With r2SCAN meta-GGA, we obtain for ZrFeP (zirconium iron phosphide) in #62 a formation energy of -1.0 eV per atom.
Calculations on Rb2MnF4 (rubidium manganese fluoride) in #139 with r2SCAN+rVV10 yield a formation energy of -3.0 eV per atom.
With r2SCAN+D3, we obtain for Hg3Te2I2 in #199 a formation energy of -0.3 eV per atom.
Calculations on RbInSb2 in P42/ncm with r2SCAN+rVV10 yield a formation energy of -0.4 eV per atom.